| compound | case | method | calculated band gap [eV] |
|---|---|---|---|
| InCuS2 | (010) slab, about 8 Å thick, orientation given in the ordered crystal's axes, with selenium in place of the outermost sulfur | HISS | 2.24 |